First-principles data

HSE06 gives the Ge_B defect in SrGa2B2O7 (R32) (substituted fraction x = 1/8) a substitutional energy of 4.0 eV.
OFR2 gives the Sn_Ga defect (site 2 of 2) in Ga2AlB2As5 (R3m) (substituted fraction x = 1/6) (remark: doubtful: it includes the strain energy of another functional's geometry) a substitutional energy of 1.8 eV.
r2SCAN gives the Ag_Rh defect (next to 12 Nb and 2 Rh) in Nb13Rh3 (Amm2) (substituted fraction x = 1/6) a substitutional energy of 1.7 eV.
r2SCAN predicts that the Sb_Nb defect in Ba2LaNbO6 (C2/m) (substituted fraction x = 1/4) has a substitutional energy of 4.3 eV.
r2SCAN predicts that C substituting for B in Sc2Rh5B2Si (P4/mbm) (1 in 8) has a substitutional energy of 2.1 eV.
r2SCAN+D3(BJ)+SOC gives the N_S defect in Pd3AgS4 (P42/m) (substituted fraction x = 1/16) (remark: doubtful: it includes the strain energy of another functional's geometry) a substitutional energy of 3.3 eV.
PBEsol gives the Ge_Si defect in NiSiP2 (P3m1) (substituted fraction x = 1/9) a substitutional energy of 0.4 eV.
TM predicts that the Zn_In defect in MgAgCuIn (F-43m) (substituted fraction x = 1/8) (remark: doubtful: it includes the strain energy of another functional's geometry) has a substitutional energy of -0.1 eV.
rVV10 gives Zr substituting for Bi (site 4 of 5) in Bi5SbTe9 (P3m1) (1 in 15) (remark: doubtful) a substitutional energy of -0.9 eV.
SG4 predicts that the Sn_In defect (site 2 of 2) in In2Ga6AsSb7 (P1) (substituted fraction x = 1/6) (remark: doubtful: it includes the strain energy of another functional's geometry) has a substitutional energy of 0.3 eV.
PBEsol gives the Bi_Sc defect (next to 3 Ge, 10 Sc and 2 Te) in Sc10Ge3Te3 (P-62m) (substituted fraction x = 1/20) a substitutional energy of 1.8 eV.
r2SCAN+rVV10 predicts that the Ga_In defect (site 5 of 6) in In6Al2P5Sb3 (Pm) (substituted fraction x = 1/12) has a substitutional energy of 0.2 eV.
PBEsol gives Au substituting for Ag in AgCu2 (P-3m1) (1 in 9) a substitutional energy of -0.3 eV.
HSE06 predicts that the Bi_Sb defect (4-fold site) in Ba3Mg2Cu2Sb4 (P-3m1) (substituted fraction x = 1/16) (remark: doubtful: it includes the strain energy of another functional's geometry) has a substitutional energy of 0.4 eV.
r2SCAN gives the As_Ge defect (next to 6 Os and 3 Sc) in ScOsGe (P-62m) (substituted fraction x = 1/9) a substitutional energy of 0.1 eV.
HSE06 predicts that the Ni_Co defect in YTi2Co2 (I4/mmm) (substituted fraction x = 1/10) has a substitutional energy of -0.8 eV.
r2SCAN gives the Cd_In defect in Ba2Zn4InGe3 (P-4m2) (substituted fraction x = 1/4) a substitutional energy of 0.4 eV.
PET-MAD-S 1.6 (machine-learned potential) predicts that the Pt_Ru defect in LaRu2Ga2 (I4/mmm) (substituted fraction x = 1/10) has a substitutional energy of -1.8 eV.
PET-OMat-S (machine-learned potential) gives the Ge_P defect (site 1 of 2) in In3PAs2 (Pm) (substituted fraction x = 1/4) a substitutional energy of 1.1 eV.
r2SCAN gives a vanadium dopant on a titanium site (site 1 of 3) in HfTi3C2N2 (P4mm) (substituted fraction x = 1/12) (remark: doubtful) a substitutional energy of 1.5 eV.
HSE06 predicts that the Rh_Mo defect in Mo (substituted fraction x = 1/32) (remark: doubtful: it includes the strain energy of another functional's geometry) has a substitutional energy of 0.6 eV.
LDA predicts that the S_Br defect (site 2 of 2) in RbK2SbBr6 (R3) (substituted fraction x = 1/18) (remark: doubtful: it includes the strain energy of another functional's geometry) has a substitutional energy of 2.6 eV.
SevenNet-0+D3(BJ) (machine-learned potential) gives P substituting for Ga in zinc-blende GaAs (F-43m) (1 in 16) a substitutional energy of 1.2 eV.
PBEsol gives the Ru_Cd defect in chalcopyrite CdGeAs2 (substituted fraction x = 1/10) a substitutional energy of 1.3 eV.
PET-MAD-S 1.6 (machine-learned potential) predicts that the Zn_Sn defect (site 1 of 2) in Au4Hf2ZrSn4 (Fmm2) (substituted fraction x = 1/12) has a substitutional energy of 1.1 eV.
r2SCAN predicts that the Li_Cu defect (4-fold site) in Ba2Cu3O5 (C2/m) (substituted fraction x = 1/15) has a substitutional energy of -1.2 eV.
r2SCAN+rVV10 gives the Ti_W defect in WRh3 (P63/mmc) (substituted fraction x = 1/6) a substitutional energy of -1.9 eV.
AM05 predicts that the Au_Zn defect (3-fold site) in CdZnSiO4 (Cm) (substituted fraction x = 1/4) (remark: doubtful: it includes the strain energy of another functional's geometry) has a substitutional energy of 4.3 eV.
MACE-MPA-0 (machine-learned potential) gives the Fe_Ni defect in Sr2NiSi3 (Pmm2) (substituted fraction x = 1/4) a substitutional energy of 1.0 eV.
LDA gives the As_Se defect in Cu2HgGeS3Se (Cm) (substituted fraction x = 1/4) (remark: doubtful: it includes the strain energy of another functional's geometry) a substitutional energy of 0.9 eV.
r2SCAN+rVV10 gives the Pb_Tl defect in TlHCl2 (P21/m) (substituted fraction x = 1/8) (remark: doubtful) a substitutional energy of 1.3 eV.
SevenNet-0 (machine-learned potential) gives Lu substituting for Au in L10 AuCu (P4/mmm) (1 in 16) a substitutional energy of -1.3 eV.